| formula | space group | system | method | result |
|---|---|---|---|---|
| BaSrHfTiO6 | No. 47 | +1.5% uniaxial strain parallel to [001] | PBE | computed minimum direct energy gap 2.410 eV |
| TaW2 | Fmmm | - | rev-vdW-DF2 | average volume per atom 16.5 Å³ per atom |
| ordered ZnSe0.5Te0.5 | No. 156 | under biaxial strain of +2% in the (0001) plane | PET-OMat-S+D3(BJ) (machine-learned potential) | average volume per atom 26.2 Å³ per atom |
| PbSi4C5 | No. 160 | -0.5% uniaxial strain parallel to [0001] | PET-OMat-S (machine-learned potential) | energy relative to the unstrained structure 0.401 meV/atom; applied uniaxial stress (σ > 0 for tension) -2.137 GPa |
| PbZnNCl | No. 156 | - | PET-OMat-S+D3(BJ) (machine-learned potential) | minimum optical phonon frequency ω_min at the Γ point (imaginary modes negative) 45.70 cm⁻¹ |
| Ge3Sn | R3m | -1.5% uniaxial strain along [11-20] | GFN1-xTB (tight binding) | energy relative to the unstrained structure 1.388 meV/atom; applied uniaxial stress (σ > 0 for tension) -1.071 GPa |
| ordered AlAs0.5Sb0.5 | No. 160 | +1% uniaxial strain parallel to [11-20] | PBEsol | average volume per atom 26.2 Å³ per atom |
| InB4AlSb6 | Cm | - | PBE | D_calc 5.524 g/cc; mean distance to the closest neighbouring atom 2.378 Å; unit-cell parameter a 13.43 Å; lattice parameter b 3.947 Å; c 11.52 Å; β angle of the conventional unit cell 115.6 degrees |